{"compound": "LaAuGa2", "space_group": "R-3m", "system": "+3% biaxial strain in the (0001) plane, other dimensions held", "method": "r2SCAN meta-GGA", "remark": "without LO-TO splitting", "highest phonon wavenumber at q = 0 (without LO–TO splitting) [cm-1]": 156}
{"compound": "cubic diamond (carbon)", "system": "+1.2% uniaxial strain along [111]", "method": "DFT-LDA", "remark": "without LO-TO splitting", "highest phonon wavenumber at q = 0 (without LO–TO splitting) [cm-1]": 1317, "measured": "unstrained C (diamond, Fd-3m): highest zone-centre phonon 1332 cm⁻¹ (single crystal, Raman)"}
{"compound": "Ag2CuCoSr4N2", "space_group": "#139", "method": "r2SCAN meta-GGA", "remark": "without LO-TO splitting", "highest phonon wavenumber at q = 0 (without LO–TO splitting) [cm-1]": 733}
{"compound": "ordered Sn0.125Si0.875", "space_group": "#8", "system": "+1.6% biaxial strain in the (001) plane, other dimensions held", "method": "PET-OMat-S (machine-learned potential)", "remark": "without LO-TO splitting", "highest phonon wavenumber at q = 0 (without LO–TO splitting) [cm-1]": 476}
{"compound": "HfZr2N", "space_group": "C2", "system": "+1% uniaxial strain along [100]", "method": "r2SCAN meta-GGA", "remark": "without LO-TO splitting", "highest phonon wavenumber at q = 0 (without LO–TO splitting) [cm-1]": 501}
{"compound": "YFe2GeSi", "space_group": "I4mm", "system": "+0.75% biaxial strain in the (001) plane", "method": "DFT (PBEsol)", "remark": "without LO-TO splitting", "highest phonon wavenumber at q = 0 (without LO–TO splitting) [cm-1]": 430}
{"compound": "V-Pt compound V5Pt", "space_group": "#12", "method": "r2SCAN meta-GGA", "remark": "without LO-TO splitting", "highest phonon wavenumber at q = 0 (without LO–TO splitting) [cm-1]": 347}
{"compound": "Nb2Li2Se3S", "space_group": "#156", "method": "PET-OMAD-S+D3(BJ) (machine-learned potential)", "remark": "without LO-TO splitting", "highest phonon wavenumber at q = 0 (without LO–TO splitting) [cm-1]": 410}
{"compound": "indium manganese zinc fluoride (In2MnZnF6)", "space_group": "#225", "system": "+2% biaxial strain in the (110) plane, other dimensions held", "method": "MACE-MPA-0 (machine-learned potential)", "remark": "without LO-TO splitting", "highest phonon wavenumber at q = 0 (without LO–TO splitting) [cm-1]": 393}
{"compound": "Na2InGaSe4", "space_group": "I-4", "system": "at 1 GPa", "method": "PBE0-1/3", "remark": "without LO-TO splitting", "highest phonon wavenumber at q = 0 (without LO–TO splitting) [cm-1]": 263}
{"compound": "rock-salt magnesium selenide", "system": "-3% uniaxial strain along [111]", "method": "DFT (PBEsol)", "remark": "without LO-TO splitting", "highest phonon wavenumber at q = 0 (without LO–TO splitting) [cm-1]": 199}
{"compound": "Li6PO5Br", "space_group": "F-43m", "method": "DFT (PBEsol)", "remark": "without LO-TO splitting", "highest phonon wavenumber at q = 0 (without LO–TO splitting) [cm-1]": 1004}